{"formula": "tetragonal Ba3TiS5(001) covered by hexagonal close-packed Os(10-10)", "xc": "r2SCAN+rVV10", "d_min (film–substrate) [angstrom]": 2.35, "interface dipole barrier [eV]": 0.64}
{"formula": "cubic InSb(110) covered by cubic TiW(110) [bcc (110)]", "xc": "r2SCAN+rVV10", "d_min (film–substrate) [angstrom]": 2.74, "interface dipole barrier [eV]": 0.63}
{"formula": "cubic SrS(100) covered by hexagonal Pd2Ge(10-10)", "xc": "r2SCAN+rVV10", "d_min (film–substrate) [angstrom]": 2.53, "interface dipole barrier [eV]": 1.67}
{"formula": "hexagonal GaN(10-10) covered by body-centered cubic W(100)", "xc": "r2SCAN+rVV10", "d_min (film–substrate) [angstrom]": 2.02, "interface dipole barrier [eV]": -0.26}